| crystal | symmetry | case | theory | remark | result |
|---|---|---|---|---|---|
| calcite-type BGaO3 | - | - | r2SCAN+rVV10 | - | formation energy -2.4 eV per atom |
| BCNb2 | Cmcm | spin-orbit: if heavy | r2SCAN | - | r2SCAN electron-phonon resistivity at room temperature in the lowest-resistivity direction, including any SOC correction 25.35 μΩ·cm; ρ_max/ρ_min over directions (r2SCAN, SOC-corrected where applicable) 1.32; electrical resistivity due to phonon scattering at 77 K in the Ziman approximation, using r2SCAN with any correction for spin-orbit interaction 3.31 μΩ·cm; d ln ρe-ph/dT at room temperature (r2SCAN, SOC-corrected where applicable) 0.414 % per K; electron transport relaxation time τtr at room temperature (Drude model, r2SCAN, incl. any SOC correction) 7.5 fs; r2SCAN plasma energy including any spin-orbit correction 4.78 eV |
| (100) MoO6W surface | P-1 | - | r2SCAN+U | perhaps lowered by a distortion | γ_surf 0.5 J/m² |
| Mn3SiTa2 | P6_3/mmc | - | r2SCAN, with independent particles | - | Im(ñ) of the film at 193 nm 2.31; thin-film refractive index (n) at λ = 193 nm 1.72; thickness for OD 3 at 193 nm 46 nm |
| CaNbO6Ta | Pna2_1 | - | r2SCAN with the gap of HSE06, with independent particles | - | Im(ñ) of the film at 365 nm 0.00; thin-film refractive index (n) at λ = 365 nm 2.31 |
| AsRhZr | F-43m | carriers: holes | a thermal average over PBEsol's bands (fitted to HSE06's, with spin-orbit coupling) | - | m*h,cond (HSE06 bands) 0.508 m_0 |
| Ag2O4SiZn | C222_1 | - | r2SCAN | - | formation energy -1.6 eV per atom |
| GaIrSe3 | Pnma | - | r2SCAN+rVV10 | - | formation energy -0.5 eV per atom |
| F7OP | P2_1 | - | r2SCAN+rVV10 | - | volume 13 Å3/atom |
| kesterite Ag2GeS4Zn | I-4 | - | r2SCAN | - | lattice contribution to the thermal conductivity along a at room temperature (Boltzmann transport, r2SCAN functional) 0.74 W/m·K; component of the lattice thermal conductivity tensor along b at room temperature (DFT-r2SCAN, BTE) 0.74 W/m·K; κL along c at room temperature (r2SCAN-BTE) 0.63 W/m·K; Λ50 at room temperature (phonon BTE, r2SCAN) 6.1 nm; mean κ_lat at room temperature with no phonon–isotope scattering (r2SCAN phonon BTE) 0.71 W/m·K; Γ_4ph/Γ_total of heat-carrying phonons at room temperature (r2SCAN, BTE) 34.0 % |
| Cu9MgSn2 | P-4m2 | - | r2SCAN | - | formation energy 0.0 eV per atom |
| O6TiV2 | Pmn2_1 | - | r2SCAN+U | - | volume 10 Å3/atom |